Computed values

Q: What does r²SCAN+rVV10 give for a single Nb adatom on monolayer MoSe2 (unreacted with the surface) (remark: this method missed its lab check)?
A: The binding energy against the free atom (positive if bound) is 2.17 eV.

Task: estimate the HSEsol result for a gallium–copper defect pair (GaZn–CuZn) in B4 zinc monoxide (in its lowest form at each charge) (remark: not checked against measurements).
Answer: relaxation volume (charge 0) 0.8 Å³, slope of the formation energy with tensile biaxial strain in the (001) plane (charge 0) 2 meV/%, slope of the formation energy with tensile strain under uniaxial stress along [100] (charge 0, minimum over orientations) -4 meV/% and slope of the formation energy with tensile strain under uniaxial stress along [100] (charge 0, maximum over orientations) 4 meV/%

Q: What does HSE06-D3(BJ) on r²SCAN+rVV10 geometries give for a parallel bilayer of GaSe-type InS on SnSe2 sliding from AbC AbbA to AbC BccB stacking (sites lettered from the bottom, anions in capitals, strained to a common lattice) (remark: not checked against measurements)?
A: The change in the electrostatic potential step (vacuum above minus below) is -12.0 mV and the switchable 2D polarization (half the magnitude of the change in the vertical dipole per area) is 0.053 pC/m.

Q: What does r2SCAN give for F bound to the Ti vacancy in tetragonal TiTaN2 (I41/amd, tetragonal) (remark: not checked against measurements; the real crystal is probably full of vacancies, unlike this ideal one)?
A: The log10 of the vacancies per host atom needed to trap half of the F (100 °C) is -20.9, the log10 of the vacancies per host atom needed to trap half of the F (400 °C) is -11.8 and the log10 of the vacancies per host atom needed to trap half of the F (800 °C) is -7.6.

Task: estimate the r²SCAN+rVV10 on r²SCAN geometries result for one impact of a neutral 25 eV Ar atom on free sheet of graphene (incident along the normal, aimed at a point 0.1 Å from the highest C atom, on a line that passes 0.10 Å from C at the top and 1.36 Å from C at the top, slab at 0 K, at the moment of the greatest force on the projectile) (remark: not checked against measurements; one trajectory, not a mean).
Answer: potential energy (relative to the slab at rest and the projectile far away) 12.33 eV

Task: estimate the ωB97X-D3(BJ) result for the reactant complex of the gas-phase ligand exchange BHCl2 + BH3 → BH2Cl + BH2Cl (singlet).
Answer: B-Cl distance (bond that the reaction forms) 3.06 Å and B-Cl Mayer bond order (bond that the reaction forms) 0.02

Q: What does r2SCAN give for chromium at the Σ9 (114)[1-10] symmetric tilt grain boundary in bcc molybdenum (one solute atom per 0.84 nm²) (remark: not checked against measurements)?
A: The free-surface segregation energy from a substitutional site in bulk Mo (negative if bound) (solute at its most stable site on either fracture surface) is -0.76 eV.

Q: What does HSE06 ΔSCF give for an O atom (bonded to 2 Si at 1.60 to 1.64 Å with an angle of 150°; 3.0 Å from the defect's centre; 4.2 Å into the amorphous SiO2 from the interface) at interstitial H (charge -1; 4.5 Å into the amorphous SiO2 from the interface) in a stack of SiO2 on the (001) surface of Si0.75Ge0.25 constrained in plane to the silicon lattice (remark: atoms' shifts narrowly missed their lab check; one small model of the interface; the alloy is an ordered stand-in)?
A: The core-level O 1s binding-energy shift (relative to the mean line inside the amorphous SiO2 without the defect) is -1.11 eV.

Q: What does HSE06 give for nitrogen in an interstitial position (N_{i}) in cubic InAl3P4 (P-43m, cubic) (an ordered alloy) (remark: a lower state may be missing; the host's gap may be too narrow; this method missed its lab check)?
A: The transition level above valence band (+1/0) is 0.75 eV, the transition level below conduction band (+1/0) is 1.65 eV, the transition level above valence band (0/-1) is 1.34 eV and the transition level below conduction band (0/-1) is 1.06 eV.

Task: estimate the r²SCAN on HSE06 geometries result for a vacancy–phosphorus defect pair (VO–PSi) in tetragonal hafnium(IV) silicate (I41/amd, tetragonal) (charge 0, spin 1/2, about Cs symmetry, nucleus: O with 1 P at 1.64 Å and 2 Hf at 2.14 to 2.24 Å, 4.3 Å from the atom with the most spin, mean of 2 alike) (remark: this charge is never the stable one; in a test radical the isotropic part was over 25% off the all-electron value).
Answer: isotropic ¹⁷O hyperfine coupling a -39.1 MHz and axial ¹⁷O hyperfine coupling b (A∥ = a + 2b) -4.83 MHz

Q: What does r²SCAN+rVV10 give for tetragonal ZrO2:Ge,Ce (P42/nmc, 6.25% Ge and 6.25% Ce relative to all cations) (stress-free, one quasi-random Zr28Ge2Ce2O64 cell) (remark: not checked against measurements)?
A: The Hill bulk modulus is 224 GPa and the Hill shear modulus is 67 GPa.

Task: estimate the DD-RSH-CAM result for gold in an interstitial position (Au_{i}) in cubic strontium titanium oxide (Pm-3m, cubic) (remark: a lower state may be missing; spin-orbit coupling matters here, and is left out; less sure for a partly filled d or f shell; this method missed its lab check).
Answer: transition level above valence band (+3/+1) 2.60 eV and transition level below conduction band (+3/+1) 1.67 eV

Task: estimate the r²SCAN+rVV10 result for the clean (111) surface of Cu2O following HCl adsorption to a coverage of 9.7 molecules/nm² (1.24 nm² cell) (remark: a rebuilt layer, which a real surface needn't reach).
Answer: mean Bader charge before the modification (surface Cu bonded to 1 Cl of the added atoms) 0.48 e, mean Bader charge after the modification (surface Cu bonded to 1 Cl of the added atoms) 0.52 e, mean length of the intact back bonds to Cu, O before the modification (surface Cu bonded to 1 Cl of the added atoms) 2.354 Å and mean length of the intact back bonds to Cu, O after the modification (surface Cu bonded to 1 Cl of the added atoms) 2.469 Å

Q: What does rev-vdW-DF2 give for bond cleavage in SiClN(CH3)2* to yield N(CH3)2* and SiCl* on the Si-terminated HfSi(210) slab (bulk cell with b < c < a) (remark: this method missed its lab check)?
A: The activation barrier from the adsorbed reactant is 0.87 eV.

Task: estimate the B3LYP-D4/C-PCM result for the third saddle point along the reaction path for Sc–O bond rupture by H3PO4 in water-solvated ScF2(H2O)-OSc(OH)2(H2O) (cluster model for Sc2O3) (3 further explicit waters, etchant at 1 mol/L, a path on which the metal first binds the new group; at this point: Sc-O breaks).
Answer: Sc-O distance (bond to the leaving group) 2.864 Å and magnitude of the imaginary frequency 140 cm-1

Task: estimate the HSE06 result for polar o-Hf0.5Zr0.5O2 co-doped on the cation sublattice with Ba (3.12%) and W (3.12%) (stress-free, one quasi-random Hf15Zr15BaWO64 cell) (remark: not checked against measurements).
Answer: lattice constant a 5.294 Å, lattice constant b 5.070 Å and lattice constant c 5.102 Å